Computed values

We ran GGA-PBE on ZnPtO3 in Cmcm, No. 63 and found that its energy of formation is -0.8 eV/atom.
When SrMg2Bi2 in P-3m1, No. 164 (+1.2% uniaxial deformation along [11-20]) is calculated with LDA, the energy relative to the unstrained cell is 0.851 meV/atom and the uniaxial stress, positive in tension is 0.744 GPa.